a (100)-oriented CuMg₄Y surface (Cmmm) was studied in r2SCAN, where its WF equals 3.36 eV. a (023)-oriented IrBaCs₂ surface (Cmcm) was studied in r2SCAN+rVV10, where its WF equals 1.93 eV. Within r2SCAN, a (213)-oriented lanthanum nickel borocarbide surface (I4/mmm) (treated as non-magnetic) is found to have a WF of 3.20 eV. The (001) surface of wilkmanite (Ni3Se4) (C2/m) was studied in r2SCAN+rVV10, where its WF equals 5.60 eV. Within r2SCAN+rVV10, a (0001)-oriented Ge₃Se₄ surface (R3̄m) is found to have a WF of 5.24 eV. Within r2SCAN, a (001)-oriented Ga₄Fe₃Sc₂ surface (Fmmm) is found to have a WF of 4.59 eV. a (112)-oriented ReCa₂C₂ surface (Pnma) was studied in PBEsol, where its WF equals 3.05 eV. Within r2SCAN, a (0001)-oriented Al₂LiB₄N surface (R3̄m) is found to have a WF of 1.30 eV. a (112̄4)-oriented HfLuB₄ surface (P6/mmm) was studied in r2SCAN, where its WF equals 3.60 eV. Within r2SCAN, a (116)-oriented LiGe surface (I4₁/amd) is found to have a WF of 3.77 eV. Within PBEsol, a (101̄0)-oriented Hf₃Sc₂BP₃ surface (P6₃/mcm) is found to have a WF of 4.05 eV. a (101)-oriented Bi₂Ba₂KO₇ surface (I4/mmm) was studied in r2SCAN, where its WF equals 3.50 eV. a (041)-oriented AlDyB₄ surface (Pbam) was studied in r2SCAN, where its WF equals 3.96 eV. a (0001)-oriented PbTa₂C surface (P6₃/mmc) was studied in r2SCAN, where its WF equals 4.62 eV. a (011̄1)-oriented Al₃Tc₃Hf₂Sc₄ surface (P3̄m1) was studied in r2SCAN, where its WF equals 3.57 eV. a (210)-oriented ZnFe₂W surface (Fm3̄m) was studied in r2SCAN, where its WF equals 4.27 eV. a (112̄)-oriented Pd₂RhMn₃ surface (C2/m) was studied in r2SCAN, where its WF equals 4.50 eV. a (210)-oriented Nb₂Ti surface (P2₁/m) was studied in r2SCAN+rVV10, where its WF equals 4.09 eV. a (201)-oriented AgPd₄La surface (Cmmm) was studied in r2SCAN, where its WF equals 3.97 eV. Within r2SCAN+rVV10, a (021)-oriented Cu₂BaKSb₂ surface (Pnnm) is found to have a WF of 3.79 eV. Within r2SCAN+rVV10, a (001)-oriented BiY₄CaSe₄ surface (I4/m) is found to have a WF of 2.72 eV. a (101̄0)-oriented Zn₆Nd₂Ge₃ surface (P6̄2m) was studied in r2SCAN, where its WF equals 3.49 eV. Within r2SCAN, a (112)-oriented Mo₃TiSr₄O₁₂ surface (P4/mmm) is found to have a WF of 3.19 eV. Within r2SCAN, a (211)-oriented B2 AgMg surface (Pm3̄m) is found to have a WF of 3.69 eV. Within r2SCAN, a (110)-oriented Ru₄TaZr₂Er surface (P4/mmm) is found to have a WF of 3.31 eV. Within r2SCAN, a (101̄2)-oriented Au₄BaK surface (P6/mmm) is found to have a WF of 3.20 eV. a (001)-oriented PdBa₂ surface (I4₁/amd) was studied in PBEsol, where its WF equals 2.56 eV. a (021)-oriented AuK₄O surface (Cmcm) was studied in r2SCAN+rVV10, where its WF equals 2.13 eV. Within r2SCAN+rVV10, a (100)-oriented Pd₆TeS₈ surface (Fm3̄m) is found to have a WF of 4.71 eV. a (101̄3)-oriented Nb₂Ta₅ surface (P6/mmm) was studied in r2SCAN, where its WF equals 3.76 eV. The (110) surface of ScMnCo4Al2 (I41/amd) was studied in r2SCAN, where its WF equals 4.32 eV. a (011)-oriented RhSrO₃ surface (Pnma) was studied in r2SCAN, where its WF equals 4.35 eV.